crystal & system & functional & remark & result \\
\hline
*CH$_3$CH$_2$CH$_2$CH$_3$ → *CH$_3$CH$_2$CH$_2$CH$_2$ + *H over Ni(111) & - & rev-vdW-DF2 & - & length of the breaking C-H bond in the transition state 1.62 Å; TS imaginary mode frequency with a frozen slab (absolute value) 855 cm⁻¹; q$_{ads}$(TS), net Bader charge -0.12 e; zero-point energy correction to the forward activation energy -0.15 eV \\
reaction cyclo[CH2CH2CH2CHCHCH]* → chd* + H* on Si-terminated TiSi(210) (axes b < c < a) & chd: 1,3-cyclohexadiene & rev-vdW-DF2 & - & length of the breaking C-H bond in the transition state 1.69 Å; TS imaginary mode frequency with a frozen slab (absolute value) 377 cm⁻¹; q$_{ads}$(TS), net Bader charge -1.30 e; zero-point energy correction to the forward activation energy -0.16 eV \\
CH$_3$C(CH)CC(CH)CH$_3$ + O → CH$_3$C(C)CC(CH)CH$_3$ + OH reaction with all species adsorbed on Ru(10-11) & - & rev-vdW-DF2 & close to its periodic image, so may depend on the cell's size & length of the breaking C-H bond in the transition state 1.33 Å; H···O distance in the TS geometry (bond making) 1.34 Å; TS imaginary mode frequency with a frozen slab (absolute value) 1448 cm⁻¹; q$_{ads}$(TS), net Bader charge -1.58 e; zero-point energy correction to the forward activation energy -0.15 eV \\
reaction tmeda* → CH3N(CH2)CH2CH2N(CH3)CH3* + H* on Si-terminated CoSi2(111) & tmeda: tetramethylethylenediamine & rev-vdW-DF2 & - & length of the breaking C-H bond in the transition state 1.49 Å; TS imaginary mode frequency with a frozen slab (absolute value) 928 cm⁻¹; q$_{ads}$(TS), net Bader charge -0.31 e; zero-point energy correction to the forward activation energy -0.16 eV \\
reaction Ta(N(CH3)2)2* → Ta(CH3NCH2)(N(CH3)2)* + H* on Si-terminated TaSi2(10-12) & - & rev-vdW-DF2 & the barrier may be too low, as DFT didn't follow the whole path & length of the breaking C-H bond in the transition state 1.84 Å; TS imaginary mode frequency with a frozen slab (absolute value) 800 cm⁻¹; q$_{ads}$(TS), net Bader charge 0.03 e; zero-point energy correction to the forward activation energy -0.15 eV \\
surface reaction C$_2$H$_6$_ads → C$_2$H$_5$_ads + H_ads on HfN(100), Hf/N termination & - & rev-vdW-DF2 & the program warned about an electronic state & length of the breaking C-H bond in the transition state 1.60 Å; TS imaginary mode frequency with a frozen slab (absolute value) 1106 cm⁻¹; q$_{ads}$(TS), net Bader charge -0.60 e; zero-point energy correction to the forward activation energy -0.19 eV \\
the reaction CH3OH* → CH2OH* + H* on Si-terminated tetragonal MoSi2(112) & - & rev-vdW-DF2 & - & length of the breaking C-H bond in the transition state 1.50 Å; TS imaginary mode frequency with a frozen slab (absolute value) 1217 cm⁻¹; q$_{ads}$(TS), net Bader charge -0.39 e; zero-point energy correction to the forward activation energy -0.19 eV \\
reaction acac* → CH3C(O)CHC(CH2)O* + H* on Si-terminated PtSi(011) (axes b < a < c) & acac: acetylacetonate & rev-vdW-DF2 & - & length of the breaking C-H bond in the transition state 1.44 Å; TS imaginary mode frequency with a frozen slab (absolute value) 957 cm⁻¹; q$_{ads}$(TS), net Bader charge -1.53 e; zero-point energy correction to the forward activation energy -0.14 eV \\
the reaction CH2NH2* → CHNH2* + H* on Al/Co-terminated CoAl(110) & - & rev-vdW-DF2 & - & length of the breaking C-H bond in the transition state 1.63 Å; TS imaginary mode frequency with a frozen slab (absolute value) 706 cm⁻¹; q$_{ads}$(TS), net Bader charge -0.67 e; zero-point energy correction to the forward activation energy -0.11 eV \\
CH$_2$CHO + O → CHCHO + OH reaction with all species adsorbed on Mo(321) & - & rev-vdW-DF2 & - & length of the breaking C-H bond in the transition state 1.50 Å; H···O distance in the TS geometry (bond making) 1.19 Å; TS imaginary mode frequency with a frozen slab (absolute value) 1317 cm⁻¹; q$_{ads}$(TS), net Bader charge -1.89 e; zero-point energy correction to the forward activation energy -0.11 eV \\
the reaction CH2C(N)CHO* → CH2C(N)CO* + H* on Cu(111) & - & rev-vdW-DF2 & - & length of the breaking C-H bond in the transition state 1.64 Å; TS imaginary mode frequency with a frozen slab (absolute value) 724 cm⁻¹; q$_{ads}$(TS), net Bader charge -0.99 e; zero-point energy correction to the forward activation energy -0.22 eV \\
decomposition of adsorbed CH$_2$C to adsorbed CHC and adsorbed H on the nitrogen-terminated (10-11) face of ε-TaN & - & rev-vdW-DF2 & - & length of the breaking C-H bond in the transition state 1.67 Å; TS imaginary mode frequency with a frozen slab (absolute value) 741 cm⁻¹; q$_{ads}$(TS), net Bader charge -1.50 e; zero-point energy correction to the forward activation energy -0.14 eV \\
reaction CH2NH* → CHNH* + H* on Si-terminated ZrSi2(021) (axes c < a < b) & - & rev-vdW-DF2 & - & length of the breaking C-H bond in the transition state 1.59 Å; TS imaginary mode frequency with a frozen slab (absolute value) 966 cm⁻¹; q$_{ads}$(TS), net Bader charge -1.41 e; zero-point energy correction to the forward activation energy -0.19 eV \\
dissociation of adsorbed CH$_2$CCH$_2$ into CH$_2$CCH* and H* on Si-terminated NiSi$_2$(111) & - & rev-vdW-DF2 & - & length of the breaking C-H bond in the transition state 1.90 Å; TS imaginary mode frequency with a frozen slab (absolute value) 924 cm⁻¹; q$_{ads}$(TS), net Bader charge -2.17 e; zero-point energy correction to the forward activation energy -0.20 eV \\
surface reaction CH$_3$CH$_2$CH$_2$CH$_3$_ads → CH$_3$CH$_2$CH$_2$CH$_2$_ads + H_ads on TiN(100), N/Ti termination & - & rev-vdW-DF2 & - & length of the breaking C-H bond in the transition state 1.65 Å; TS imaginary mode frequency with a frozen slab (absolute value) 759 cm⁻¹; q$_{ads}$(TS), net Bader charge -0.15 e; zero-point energy correction to the forward activation energy -0.14 eV \\
dissociation of adsorbed CH$_3$CH$_2$CH$_3$ into CH$_3$CHCH$_3$* and H* on Al-terminated Al$_3$Ti(110) & - & rev-vdW-DF2 & - & length of the breaking C-H bond in the transition state 1.65 Å; TS imaginary mode frequency with a frozen slab (absolute value) 1165 cm⁻¹; q$_{ads}$(TS), net Bader charge -0.92 e; zero-point energy correction to the forward activation energy -0.19 eV \\
CH$_3$N(CH)CH$_2$_ad → CH$_3$N(C)CH$_2$_ad + H_ad on δ-Ni$_2$Si (100) (Ni-terminated, axes b < a < c) & - & rev-vdW-DF2 & - & length of the breaking C-H bond in the transition state 1.67 Å; TS imaginary mode frequency with a frozen slab (absolute value) 620 cm⁻¹; q$_{ads}$(TS), net Bader charge -0.43 e; zero-point energy correction to the forward activation energy -0.17 eV \\
the reaction CH3CH(CH3)OH* → CH3C(CH3)OH* + H* on Co(0001) & - & rev-vdW-DF2 & - & length of the breaking C-H bond in the transition state 1.54 Å; TS imaginary mode frequency with a frozen slab (absolute value) 915 cm⁻¹; q$_{ads}$(TS), net Bader charge -0.15 e; zero-point energy correction to the forward activation energy -0.18 eV \\
(C2H5)C5H5(a) → (C2H5)C5H4(a) + H(a) on iridium (211) & EtCpH: 1-ethylcyclopentadiene & rev-vdW-DF2 & - & length of the breaking C-H bond in the transition state 1.46 Å; TS imaginary mode frequency with a frozen slab (absolute value) 679 cm⁻¹; q$_{ads}$(TS), net Bader charge -0.07 e; zero-point energy correction to the forward activation energy -0.13 eV \\
the reaction CH3CH2CH2C* → CH3CH2CHC* + H* on Rh(211) & - & rev-vdW-DF2 & - & length of the breaking C-H bond in the transition state 1.61 Å; TS imaginary mode frequency with a frozen slab (absolute value) 850 cm⁻¹; q$_{ads}$(TS), net Bader charge -0.25 e; zero-point energy correction to the forward activation energy -0.10 eV \\
surface reaction CH$_3$C(CH)NCHCHNC(CH$_2$)CH$_3$_ads → CH$_3$C(CH)NCHCHNC(CH)CH$_3$_ads + H_ads on NiAl(110), Al/Ni termination & - & rev-vdW-DF2 & - & length of the breaking C-H bond in the transition state 1.70 Å; TS imaginary mode frequency with a frozen slab (absolute value) 806 cm⁻¹; q$_{ads}$(TS), net Bader charge -2.32 e; zero-point energy correction to the forward activation energy -0.10 eV \\
CHCHCHCHC* -> CCHCHCHC* + H* on γ-TiAl(110) with Al termination & - & rev-vdW-DF2 & - & length of the breaking C-H bond in the transition state 1.58 Å; TS imaginary mode frequency with a frozen slab (absolute value) 937 cm⁻¹; q$_{ads}$(TS), net Bader charge -3.86 e; zero-point energy correction to the forward activation energy -0.14 eV \\
surface reaction CH$_3$C(C)NC_ads → CH$_2$C(C)NC_ads + H_ads on CoSi(100), Co/Si termination & - & rev-vdW-DF2 & - & length of the breaking C-H bond in the transition state 1.56 Å; TS imaginary mode frequency with a frozen slab (absolute value) 768 cm⁻¹; q$_{ads}$(TS), net Bader charge -1.92 e; zero-point energy correction to the forward activation energy -0.14 eV \\
the reaction cyclo[CH2CH2CHCHCH]* → CpH* + H* on Si-terminated HfSi(210) (axes b < c < a) & - & rev-vdW-DF2 & - & length of the breaking C-H bond in the transition state 1.64 Å; TS imaginary mode frequency with a frozen slab (absolute value) 680 cm⁻¹; q$_{ads}$(TS), net Bader charge -0.66 e; zero-point energy correction to the forward activation energy -0.12 eV \\
surface reaction CpH_ads → Cp_ads + H_ads on RuAl(100) with Al termination & - & rev-vdW-DF2 & - & length of the breaking C-H bond in the transition state 1.69 Å; TS imaginary mode frequency with a frozen slab (absolute value) 650 cm⁻¹; q$_{ads}$(TS), net Bader charge -1.53 e; zero-point energy correction to the forward activation energy -0.14 eV \\
the reaction CHOH* → COH* + H* on Ni/Si-terminated NiSi(111) & - & rev-vdW-DF2 & - & length of the breaking C-H bond in the transition state 1.71 Å; TS imaginary mode frequency with a frozen slab (absolute value) 976 cm⁻¹; q$_{ads}$(TS), net Bader charge -1.53 e; zero-point energy correction to the forward activation energy -0.16 eV \\
the reaction (Cp)* + O* → cyclo[CCHCHCHCH]* + OH* on W(110) & - & rev-vdW-DF2 & - & length of the breaking C-H bond in the transition state 1.56 Å; H···O distance in the TS geometry (bond making) 1.15 Å; TS imaginary mode frequency with a frozen slab (absolute value) 980 cm⁻¹; q$_{ads}$(TS), net Bader charge -1.93 e; zero-point energy correction to the forward activation energy -0.14 eV \\
the reaction Ir(acac)2* → Ir(CH3C(O)CHC(CH2)O)(acac)* + H* on Al/Ir-terminated IrAl(110) & acac: acetylacetonate & rev-vdW-DF2 & - & length of the breaking C-H bond in the transition state 1.49 Å; TS imaginary mode frequency with a frozen slab (absolute value) 813 cm⁻¹; q$_{ads}$(TS), net Bader charge -1.95 e; zero-point energy correction to the forward activation energy -0.16 eV \\
splitting of chemisorbed CH$_3$CCHC into adsorbed CH$_2$CCHC and a hydrogen adatom on Al-terminated θ-CuAl$_2$(001) & - & rev-vdW-DF2 & - & length of the breaking C-H bond in the transition state 1.77 Å; TS imaginary mode frequency with a frozen slab (absolute value) 716 cm⁻¹; q$_{ads}$(TS), net Bader charge -3.11 e; zero-point energy correction to the forward activation energy -0.17 eV \\
cyclo[CH$_2$CH$_2$CH$_2$CH$_2$CH]* → cyclo[CH$_2$CH$_2$CH$_2$CHCH]* + H* on Si-terminated C54-TiSi$_2$(111) & - & rev-vdW-DF2 & - & length of the breaking C-H bond in the transition state 1.80 Å; TS imaginary mode frequency with a frozen slab (absolute value) 792 cm⁻¹; q$_{ads}$(TS), net Bader charge -0.61 e; zero-point energy correction to the forward activation energy -0.20 eV \\